Simulation summary

Formula & Space group & Case & Method & Remark & Result & experimental value \\
\hline
titanium vanadium silicide (Ti$_{3}$V$_{2}$Si$_{3}$) & P6$_{3}$/mcm & - & DFT (r2SCAN) & - & formation energy -0.8 eV atom⁻¹ & - \\
BaPtBi & P-6m2 & (10-11) surface & DFT (r2SCAN) & - & surface formation energy 0.6 J/m² & - \\
Gd2Cr3O12 & Pba2 & - & DFT (r2SCAN) & - & formation energy -2.5 eV atom⁻¹ & - \\
B$_{2}$O$_{3}$-II & - & - & hybrid DFT (HSE06) & - & computed band gap 10.6 eV & B2O3 (phase not stated): band gap 9.0 eV \\
Si39BC39As & P1 & - & hybrid DFT (HSE06) & - & computed band gap 2.8 eV & - \\
barium lanthanum aluminum nitride (BaLa$_{9}$Al$_{2}$N$_{8}$) & P4mm & - & DFT (r2SCAN) & - & shear modulus of elasticity 45 GPa; Young's modulus 110 GPa & - \\
Ta$_{3}$SbO$_{9}$ & Pnma & - & DFT (r2SCAN) & - & shear modulus of elasticity 91 GPa; Young's modulus 217 GPa & - \\
Ca2AsI & R-3m & Te on I's site & a hydrogen-like model (on r2SCAN's band mass) & a hydrogen-like estimate & E$_{A}$ − E$_{V}$ 0.12 eV; deepest defect transition level, from the nearer of the VBM and CBM 0.12 eV & - \\
Mn3MoN4 & P-43m & - & DFT (r2SCAN) & - & magnetic moment per atom 0.0 μ_B/atom & - \\
bismuth indium sulfide (Bi$_{3}$InS$_{6}$) & P2$_{1}$/m & - & r2SCAN+rVV10 & - & bulk modulus 47 GPa & - \\
copper scandium iodide (CuScI$_{4}$) & C2/m & (001) face & r2SCAN+D4 & - & ionization potential (IP) 5.7 eV & - \\
Ca$_{2}$In$_{2}$As$_{2}$Te & P6$_{3}$/mmc & neutral V$_{\mathrm{Te}}$ defect, Te-rich limit & r2SCAN+rVV10 & - & formation enthalpy 4.2 eV & - \\